Simulation summary

Crystal	Symmetry	Case	Theory	Remark	Formation energy E_f [eV]
Al3 As5 Ga3 P1	#1	Al_{i}⁰ center, 24-atom cell, from the pure elements	PET-OMat-S (machine-learned potential)	-	2.19
Cu3 Te4 Zn1	#215	Cu_{Te}⁰ center, 32-atom cell, from the pure elements	r2SCAN meta-GGA	-	2.33
Al1 Ni1 Pd1 Rh1	#216	Ni_{Pd}⁰ center, 32-atom cell, from the pure elements	r2SCAN+rVV10	doubtful: it includes the strain energy of another functional's geometry	0.34
C5 Sc8	#12	V_{C}⁰ center (site 2 of 3), 26-atom cell, Sc-rich	PET-OMat-S (machine-learned potential)	-	0.07
Ga3 In2 P1 Sb4	#8	V_{Sb}⁰ center (next to 3 Ga and 1 In), 30-atom cell, from the pure elements	revTPSS	doubtful: it includes the strain energy of another functional's geometry	2.00
Pd1 Tl1 Y1	#157	V_{Pd}⁰ center (next to 3 Tl and 6 Y), 27-atom cell, from the pure elements	r2SCAN meta-GGA	-	1.83
Al1 Mg3 Sr4	#123	Mg_{Sr}⁰ center (8-fold site), 32-atom cell, from the pure elements	PET-MAD-S 1.6 (machine-learned potential)	-	0.29
As1 Bi1 Cd2 O6	#36	Bi_{Cd}⁰ center, 40-atom cell, from the pure elements	HSE06 hybrid DFT	doubtful: it includes the strain energy of another functional's geometry	2.16
Al2 Ru3 Ti1	#123	Ti_{Al}⁰ center, 24-atom cell, from the pure elements	optB88-vdW	doubtful: it includes the strain energy of another functional's geometry	-0.50
Mg4Pb4S7Se	C2/m	neutral Pb vacancy (site 2 of 2), 32-atom cell, from the pure elements	DFT-LDA	doubtful: it includes the strain energy of another functional's geometry	2.39
Hg1 Mg1 S2	#166	Mg_{Hg}⁰ center, 28-atom cell, from the pure elements	DFT-LDA	doubtful: it includes the strain energy of another functional's geometry	-1.13
Co1 Hf1 Sn1	#190	Sn_{Co}⁰ center (10-fold site), 36-atom cell, from the pure elements	SevenNet-0 (machine-learned potential)	-	1.40